clean W(110), reaction Hf(NMe2)4 → Hf(NMe2)3* + NMe2* (Hf(NMe2)4 = tetrakis(dimethylamido)hafnium) at a full inhibitor layer of methanesulfonic acid (bound by MeSO3H → CH3SO3* + ½ H2; 6.1 per nm²), less one molecule per cell,, 1.48 nm² surface unit cell, gas-phase pressure of 10 Pa / transition-state theory on optB88-vdW//r2SCAN+rVV10 (remark: not checked against measurements; a lower path may exist; from a constrained structure, not a true saddle; its electronic state is in doubt; the inhibitors move aside, over an unknown barrier; with estimated vibrations) / log10 of the rate constant of the reaction from the adsorbed state in s⁻¹ (250 °C) -25.0
methylated a-SiO$_2$ representing SiOCH, with surface densities of 2.8 nm⁻² for Si-CH$_3$ and 1.4 nm⁻² for OH, reaction C-H* + RuO4 → C-(RuO4·H)* at a full inhibitor layer of butanoic acid (bound by nPrCOOH + OH* → C4H7O2* + H2O; 0.7 per nm²), 1.45 nm² surface unit cell, gas-phase pressure of 10 Pa / transition-state theory on rev-vdW-DF2//r2SCAN+rVV10 (remark: not checked against measurements; one patch of a glass that a learned potential made; the slab may have a lower form; with estimated vibrations) / log10 of the rate constant of the reaction from the adsorbed state in s⁻¹ (250 °C) 1.5
amorphous Si$_3$N$_4$ film surface with NH$_2$ and NH site densities of 4.3 and 4.3 nm⁻², respectively, reaction N-H* + Mo(MeCp)(CO)2(NO) → N-Mo(CO)2(NO)* + MeCpH (Mo(MeCp)(CO)2(NO) = dicarbonyl(methylcyclopentadienyl)(nitrosyl)molybdenum) at a full inhibitor layer of acetylacetone (enol) (bound by Hacac + NH2* → C5H7O2* + NH3; 3.4 per nm²), 1.16 nm² surface unit cell, gas-phase pressure of 10 Pa / transition-state theory on rev-vdW-DF2//r2SCAN+rVV10 (remark: not checked against measurements; from a constrained structure, not a true saddle; its edge-sharing tetrahedra may be unusually reactive; one patch of a glass that a learned potential made; the slab has a lower form; with estimated vibrations) / log10 of the rate constant of the reaction from the adsorbed state in s⁻¹ (250 °C) -43.7
amorphous HfO2 with 6.7 OH per nm², reaction [C4H9S]* + HfCl4 → Cl* + [C4H9S]HfCl3 at a full inhibitor layer of butanethiol (bound by BuSH + OH* → C4H9S* + H2O; 3.3 per nm²), 1.19 nm² cell, gas at 10 Pa / transition-state theory on HSE06-D3(BJ)//r2SCAN+rVV10 (remark: not checked against measurements; from a constrained structure, not a true saddle; one patch of a glass that a learned potential made; the products lie above the transition state; with estimated vibrations) / log10 of the rate constant of the reaction from the adsorbed state in s⁻¹ (250 °C) 1.7
clean Cu(111), reaction [C4H4N]* + HfCp(NMe2)3 → NMe2* + [C4H4N]Hf(C5H5)(NMe2)2* (HfCp(NMe2)3 = (cyclopentadienyl)tris(dimethylamido)hafnium) at a full inhibitor layer of pyrrole (bound by pyrrole → C4H4N* + ½ H2; 4.0 per nm²), 1.48 nm² surface unit cell, gas-phase pressure of 10 Pa / transition-state theory on rev-vdW-DF2//r2SCAN+rVV10 (remark: not checked against measurements; from a constrained structure, not a true saddle; with estimated vibrations) / log10 of the rate constant of the reaction from the adsorbed state in s⁻¹ (250 °C) -3.0
TiN(111) + 1 ML O (next-layer N sites) + 1/3 ML H (on O), reaction RuCp2 → C10H9Ru* + H* (by C-H scission; RuCp2 = bis(cyclopentadienyl)ruthenium), 0.93 nm² surface unit cell, gas-phase pressure of 10 Pa / transition-state theory on rev-vdW-DF2//r2SCAN+rVV10 (remark: this method missed its lab check on sticking probabilities; a structure isn't fully relaxed; with estimated vibrations) / log10 of the rate constant of the reaction from the adsorbed state in s⁻¹ (250 °C) -18.8
bare Ru(0001), reaction [C4H10O3P]H* + Hf(MeCp)2Me(OMe) → [C4H10O3P]Hf(MeCp)2(OMe)* + CH4 (Hf(MeCp)2Me(OMe) = methoxo(methyl)bis(methylcyclopentadienyl)hafnium) at a full inhibitor layer of butylphosphonic acid (bound by BuPO3H2 → PC4H10O3* + ½ H2; 5.7 per nm²), less one molecule per cell,, 1.57 nm² cell, gas at 10 Pa / transition-state theory on optB88-vdW//r2SCAN+rVV10 (remark: not checked against measurements; from a constrained structure, not a true saddle; the reference layer relaxed to a lower form; with estimated vibrations) / log10 of the rate constant of the reaction from the adsorbed state in s⁻¹ (250 °C) -25.5
clean Pt(111), reaction Hf(NMe2)4 → Hf(NMe2)3* + NMe2* (Hf(NMe2)4 = tetrakis(dimethylamido)hafnium) at a full inhibitor layer of trimethoxy(propyl)silane (bound by Si(nPr)(OMe)3 → SiC6H15O3* + ½ H2; 1.8 per nm²), 1.67 nm² surface unit cell, gas-phase pressure of 10 Pa / transition-state theory on optB88-vdW//r2SCAN+rVV10 (remark: not checked against measurements; an unconfirmed saddle; with estimated vibrations) / log10 of the rate constant of the reaction from the adsorbed state in s⁻¹ (250 °C) 1.1